First-principles data

formula	space group	case	functional	remark	result
Mo<sub>2</sub>GeSi<sub>3</sub>	P4mm	-	TPSS	-	electronic density of states near the Fermi level (within about 0.4 eV) 0.136 states/eV per atom
V<sub>6</sub>WGe	Pm-3	Mo at the W position, on 1 of 4 sublattice sites	TM	-	electronic density of states near the Fermi level (within about 0.4 eV) 0.925 states/eV per atom
Sc<sub>3</sub>Si<sub>5</sub>	P31m	neutral Si antisite on the Sc site, 24-atom host supercell	AM05	doubtful: the average over energy may be far from the value at the Fermi level itself, and can even change the other way	electronic density of states near the Fermi level (within about 0.4 eV) 0.361 states/eV per atom
NbW3S7Se	Cm	Cl substituting for S (site 4 of 7), 1 in 14	HSE12	-	electronic density of states near the Fermi level (within about 0.4 eV) 0.126 states/eV per atom
PdCr<sub>2</sub>Te<sub>4</sub>	I4<sub>1</sub>/amd	-	DFT-r2SCAN	-	electronic density of states near the Fermi level (within about 0.4 eV) 0.540 states/eV per atom; spin polarization around the Fermi energy -4.05 %; largest single-site spin moment (m<sub>max</sub>) 3.233 μB
Mg<sub>3</sub>Pd<sub>4</sub>Sb	R-3m	Bi at the Sb position, on 1 of 4 sublattice sites	DFT-r2SCAN	-	electronic density of states near the Fermi level (within about 0.4 eV) 0.292 states/eV per atom
SnGe<sub>13</sub>	Imm2	-	vdW-DF3-opt2	-	electronic density of states near the Fermi level (within about 0.4 eV) 0.053 states/eV per atom
Au<sub>2</sub>Ag<sub>2</sub>SnBi	I4mm	neutral Bi vacancy, 30-atom host supercell	SG4	-	electronic density of states near the Fermi level (within about 0.4 eV) 0.360 states/eV per atom
Hf<sub>3</sub>Si<sub>2</sub>	P4/mbm	-	rev-vdW-DF2	-	electronic density of states near the Fermi level (within about 0.4 eV) 0.638 states/eV per atom
MgZr<sub>3</sub>C<sub>2</sub>	P6<sub>3</sub>/mmc	neutral Zr interstitial, 36-atom host supercell	DFT (LDA)	-	electronic density of states near the Fermi level (within about 0.4 eV) 0.493 states/eV per atom
Cu<sub>2</sub>GeTe<sub>3</sub>	Cm	Co at the Cu position, on 1 of 10 sublattice sites	DFT (LDA)	-	electronic density of states near the Fermi level (within about 0.4 eV) 0.332 states/eV per atom; spin polarization around the Fermi energy -14.76 %; total spin magnetic moment of the cell 1.836 μB; largest single-site spin moment (m<sub>max</sub>) 1.580 μB
Zr<sub>2</sub>TiC<sub>3</sub>	I4/mmm	-	r2SCAN+SOC	-	electronic density of states near the Fermi level (within about 0.4 eV) 0.136 states/eV per atom